Simulation summary

With PBEsol ΔSCF on r²SCAN geometries, we obtain for a pair made of a C-for-O substitution and a C-for-O substitution (C_O–C_O) in monoclinic HfO2 in P2_1/c (charge -2, on the O site with 4 Hf at 2.14 to 2.25 Å and the O site with 3 Hf at 2.04 to 2.14 Å, atom: Hf with 5 O at 2.03 to 2.48 Å and 2 C at 2.11 to 2.17 Å, 2.1 Å from the defect) (remark: such values missed their lab check, which had only other elements; the frozen core may make Hf's shifts 10 to 20% too large) a Hf 4f core-electron binding energy shift (ΔCEBE) relative to the pristine lattice of -1.90 eV.